First-principles data

Task: estimate the PBEsol on HSE06 geometries result for Ta in an interstitial position in monoclinic hafnium oxide (charge +2, spin 1/2, about C1 symmetry, nucleus: O with 1 Ta at 2.12 Å and 4 Hf at 2.13 to 2.44 Å, 2.12 Å from the atom with the most spin) (remark: the sign means little, as η is near 1).
Answer: oxygen-17 quadrupole coupling constant (QCC) 1.90 MHz

Q: What does r²SCAN on HSE06 geometries give for a defect pair of H in an interstitial position and a Sn-on-Si substitution in alpha-quartz silica (charge 0, spin 1/2, about C1 symmetry, nucleus: O with 1 Si at 1.60 Å and 1 Sn at 2.01 Å, 2.01 Å from the atom with the most spin)?
A: The oxygen-17 quadrupole coupling constant (QCC) is -4.04 MHz and the site spin magnetisation (Voronoi-cell integration) is 0.133 electrons.